First-principles data

GGA-PBEsol predicts that wurtzite BeS (P63mc) has a theoretical bandgap energy of 3.45 eV. When BeS (F-43m) is measured, the band gap is 5.5 eV.